Simulation summary

orthorhombic Cd2Mg2STe2Se (Amm2) was studied in DFT (PBEsol), where its average volume per atom equals 29 Å³/atom. Within hybrid DFT (HSE06), triclinic Ag4Sn2Se3STe2 (P1) is found to have a ΔEf of -0.3 eV per atom. R-Nb2O5 (-3% uniaxial deformation along [001], cell otherwise fixed) was studied in SG4, where its calculated band gap equals 2.0 eV. Experimentally, unstrained Nb2O5 (phase not stated) has a band gap of 3.48 eV. trigonal ZnSnSeO6 (P312) was studied in PBEsol+D3, where its calculated band gap equals 0.2 eV. Within DFT (PBEsol), tetragonal CaMgSF2 (P4mm) (remark: doubtful: two programs disagree under PBEsol) is found to have a directionally averaged lattice thermal conductivity κL at 300 K of 6.304 W/(m K), a phonon thermal conductivity along the c-axis at 300 K of 4.655 W/(m K) and an average κL at 300 K (isotopically pure) of 6.343 W/(m K). Within PET-MAD-S 1.6 (machine-learned potential), trigonal AlGa3P3Sb (P3m1) is found to have an average volume per atom of 22 Å³/atom. Within hybrid DFT (HSE06), cubic Tl3OI (Pm-3m) is found to have an average volume per atom of 31 Å³/atom. tetragonal Ba4Hf3O10 (I4/mmm) ([100], [001] shear strain component = +0.75%) was studied in DFT (r2SCAN), where its lowest zone-center optical phonon frequency (negative if imaginary) equals 51.90 cm-1. Within PET-OMat-S (machine-learned potential), In3Al2P3As2 (R3m) is found to have an average volume per atom of 25 Å³/atom. Within DFT (r2SCAN), hexagonal Fe3Pt3Sb2As (P-6) is found to have a D_calc of 11.22 g/cc, a mean nearest-neighbour (NN) spacing of 2.522 Å, a unit cell dimension a of 6.636 Å, a length of lattice vector c of 4.157 Å and a mean distance between the platinum site and the 10 closest atoms of 2.818 Å. monoclinic CdZn3S3Te (Cm) (+1.5% [100] uniaxial strain) was studied in hybrid DFT (HSE06), where its lowest zone-center optical phonon frequency (negative if imaginary) equals 37.18 cm-1. Within r2SCAN+D3(BJ)-ATM, orthorhombic ordered Ta1.5Nb1.5Pt (Pmm2) is found to have an average volume per atom of 17 Å³/atom.